the gas-phase reaction TiCl3(NH2) → TiCl3 + NH2 / PBE0-D3(BJ) (remark: not checked against measurements) / bond dissociation enthalpy at 298 K: 320.0 kJ/mol / reaction entropy at 298 K and 1 bar: 144 J/(mol K)